Computed values

half-Heusler HfNiSn [F-43m], gap: HSE06, wavelength: 365, period: 100, width: 30, height: 150 by an index that was given by hand (remark: with an index that was given by hand) => WGP transmittance at 365 nm 58 %, film n at 365 nm 4.02, Im(ñ) of the film at 365 nm 2.49